Computed values

When BaSrTi2O6 in Pmm2 is calculated with PBEsol, the cell length a is 3.928 Å, the b is 7.852 Å, the unit-cell parameter c is 3.967 Å, the theoretical density is 5.656 g/cm³ and the nearest-neighbor distance averaged over all atoms is 2.079 Å.